Simulation summary

At the r²SCAN level, F|Si6|CH3 at +1.5% strain with 17×10¹² holes per cm² shows a Stark shift of Eg of -58 meV. At the Quantum ESPRESSO (PBE, charged gate) level, CN|Si1Ge1Si1|H at +1.4% strain with 25×10¹² holes per cm² shows a Stark shift of Eg of -2 meV, a gate voltage of -6.12 V and a capacitance-equivalent thickness (CET) of 1.78 nm. At the r²SCAN level, F/Si3/CN under 2% tensile strain at a hole density of 2×10¹³ cm⁻² shows a Stark shift of Eg of 7 meV, a gate voltage of -3.80 V and a capacitance-equivalent thickness (CET) of 1.79 nm. At the VASP (PBE, rigid bands) level, Br|Ge1Si1|H at −1% strain with 23.5×10¹² electrons per cm² shows a Stark shift of Eg of 74 meV, a gate voltage of 1.60 V and a capacitance-equivalent thickness (CET) of 1.38 nm. According to Quantum ESPRESSO (PBE, charged gate), the H/Ge1Si1Ge1/H stack at +0.5% strain and 1.5e13 e⁻/cm² has a Stark shift of Eg of -22 meV, a gate voltage of 2.07 V and a capacitance-equivalent thickness (CET) of 1.71 nm.